First-principles data

[LDA] HfMo2ReS8 [P3m1], -4.5% uniaxial strain along [0001]: calculated bandgap energy = 0.0 eV
[PBE] Co2NiSn6 [P-3m1]: density of states within about 0.2 eV of the Fermi energy = 0.360 states/eV per atom
[PET-OMAD-S (machine-learned potential)] MoWN2 [P-6m2], P-6m2 order with 6% unlike pairs: E_form = -0.5 eV per atom
[HSE06] ScSbSe2Te [R3m]: calculated bandgap energy = 1.4 eV
[PBEsol] Ca6GaN5 [P63/mcm]: calculated bandgap energy = 0.8 eV
[PBEsol] rock-salt CdTe [Fm-3m], -4.5% biaxial strain in the (001) plane: density of states within about 0.2 eV of the Fermi energy = 0.330 states/eV per atom, mean Fermi velocity ⟨v_F⟩ = 7.107 10⁵ m/s, energy relative to the unstrained structure = 46.72 meV per atom, avg. in-plane stress (+ = tension) = -6.892 GPa
[PBEsol] Y3TaO7 [C2221]: calculated bandgap energy = 3.5 eV
[PBE] ilmenite-type ZnGeO3 [R-3], +2% uniaxial strain along [1-100], other dimensions held: energy relative to the unstrained structure = 3.716 meV per atom, uniaxial stress (tension positive) = 6.063 GPa
[MACE-MPA-0 (machine-learned potential)] PtCuAl2 [P2/m], +3% biaxial strain in the (001) plane, other dimensions held: energy relative to the unstrained structure = 24.58 meV per atom, avg. in-plane stress (+ = tension) = 8.304 GPa
[PBE] CdMnTe2 [I-42d] (remark: not the ground state): volume = 34 A^3/atom
[r2SCAN+D4] In3Ga2P3As2 [R3m]: volume = 24 A^3/atom
[PBE] Si5GeN8 [Pm], +2% biaxial strain in the (001) plane (remark: doubtful): energy relative to the unstrained structure = 11.31 meV per atom